Computed values

Formula & System & Theory & Remark & Result \\
\hline
a 3-atom Ag cluster on monolayer 1T-SnS2 & lowest form found, unreacted with the surface & rev-vdW-DF2 & the same calculation in r2SCAN+rVV10 missed its lab check & energy gain per atom on clustering of isolated adatoms (positive if clustering is favourable) 0.12 eV; energy to remove one atom from the cluster as an isolated adatom 0.70 eV; E$_f$/atom, referenced to the bulk metal 0.94 eV; E$_{bind}$ per atom, free-atom reference (positive = stable) 1.82 eV \\
a 2-atom Ir cluster on Mo(110), with half a layer of O in threefold hollows (2×1) & lowest form found, including any reaction with the surface & r²SCAN+rVV10 & this method missed its lab check; may include a change of the surface itself; it reacts with the surface, and a lower structure may well be missing & energy gain per atom on clustering of isolated adatoms (positive if clustering is favourable) 0.20 eV \\
cluster of 6 nickel atoms on an octahedrally coordinated (1T) PtSe$_2$ monolayer & most stable configuration found, no reaction with the surface & rev-vdW-DF2 & the same calculation in r2SCAN+rVV10 missed its lab check; a larger cell may hold a lower, longer shape; rests on an intact structure that is metastable against reacting with the surface & energy gain per atom on clustering of isolated adatoms (positive if clustering is favourable) 0.41 eV; energy to remove one atom from the cluster as an isolated adatom 0.81 eV; E$_f$/atom, referenced to the bulk metal 1.52 eV; energy required to break up into separate 4- and 2-atom clusters on the surface 1.38 eV; energy required to break up into separate 3- and 3-atom clusters on the surface 1.16 eV \\
a 6-atom Zn cluster on Ti(0001) & lowest form found, unreacted with the surface & RPBE & the same calculation in r2SCAN+rVV10 missed its lab check; a larger cell may hold a lower, longer shape; the slab's magnetism may be an artefact & energy gain per atom on clustering of isolated adatoms (positive if clustering is favourable) 0.06 eV; energy to remove one atom from the cluster as an isolated adatom 0.15 eV; E$_f$/atom, referenced to the bulk metal -0.50 eV; E$_{bind}$ per atom, free-atom reference (positive = stable) 1.24 eV; energy required to break up into separate 4- and 2-atom clusters on the surface 0.12 eV; energy required to break up into separate 3- and 3-atom clusters on the surface 0.06 eV \\
a 3-atom Zn cluster on hydroxylated monoclinic HfO2(-111), with 2.3 terminal OH and 2.3 bridging OH per nm² & lowest form found, unreacted with the surface & r²SCAN+rVV10 & this method missed its lab check & energy gain per atom on clustering of isolated adatoms (positive if clustering is favourable) 0.08 eV; energy to remove one atom from the cluster as an isolated adatom 0.15 eV; E$_f$/atom, referenced to the bulk metal 1.13 eV; E$_{bind}$ per atom, free-atom reference (positive = stable) 0.56 eV \\
a 3-atom W cluster on bare C54-TiSi2(001) & lowest form found, unreacted with the surface & DFT-PBEsol & the same calculation in r2SCAN+rVV10 missed its lab check; rests on an intact structure that is metastable against reacting with the surface; the thin slab distorts; the surface is metastable, as it has a lower form & energy gain per atom on clustering of isolated adatoms (positive if clustering is favourable) 1.07 eV; energy to remove one atom from the cluster as an isolated adatom 1.83 eV; E$_f$/atom, referenced to the bulk metal 2.05 eV; E$_{bind}$ per atom, free-atom reference (positive = stable) 7.09 eV \\
2-atom palladium cluster supported on β-Si$_3$N$_4$(10-10) bearing 4.5 NH$_2$ and 4.5 NH per square nanometre & most stable configuration found, no reaction with the surface & HSE06+D3(BJ)//r²SCAN+rVV10 & the same calculation in r2SCAN+rVV10 missed its lab check; may include a change of the surface itself & energy gain per atom on clustering of isolated adatoms (positive if clustering is favourable) 0.14 eV; energy to remove one atom from the cluster as an isolated adatom 0.27 eV \\
Nb_4/TiC(100) (clean surface) & most stable configuration found, no reaction with the surface & DFT-PBEsol & the same calculation in r2SCAN+rVV10 missed its lab check & energy gain per atom on clustering of isolated adatoms (positive if clustering is favourable) 1.09 eV; E$_f$/atom, referenced to the bulk metal 1.19 eV; energy required to break up into separate 2- and 2-atom clusters on the surface 2.43 eV \\
Sn 3-atom cluster supported on TiN(111) with a complete O layer occupying the next layer of N sites & most stable configuration found, no reaction with the surface & RPBE & the same calculation in r2SCAN+rVV10 missed its lab check; an idealized termination & energy gain per atom on clustering of isolated adatoms (positive if clustering is favourable) -0.32 eV; E$_{bind}$ per atom, free-atom reference (positive = stable) 2.04 eV \\
supported Re_2 cluster on SiC(0001) (4H polytype, one terminal H on every top Si site) & lowest-energy structure found, surface reactions included & HSE06+D3(BJ)//r²SCAN+rVV10 & the same calculation in r2SCAN+rVV10 missed its lab check; it reacts with the surface, and a lower structure may well be missing & energy gain per atom on clustering of isolated adatoms (positive if clustering is favourable) 1.10 eV; E$_{bind}$ per atom, free-atom reference (positive = stable) 4.02 eV \\
a 2-atom Al cluster on monolayer MoSe2 & lowest form found, unreacted with the surface & HSE06+D3(BJ)//r²SCAN+rVV10 & the same calculation in r2SCAN+rVV10 missed its lab check & energy gain per atom on clustering of isolated adatoms (positive if clustering is favourable) 0.03 eV; energy to remove one atom from the cluster as an isolated adatom 0.06 eV; E$_{bind}$ per atom, free-atom reference (positive = stable) 1.69 eV \\
Zn2/Ta(110) & most stable configuration found, no reaction with the surface & r²SCAN+rVV10 & this method missed its lab check & energy gain per atom on clustering of isolated adatoms (positive if clustering is favourable) 0.04 eV; energy to remove one atom from the cluster as an isolated adatom 0.07 eV; E$_f$/atom, referenced to the bulk metal -0.32 eV; E$_{bind}$ per atom, free-atom reference (positive = stable) 2.01 eV \\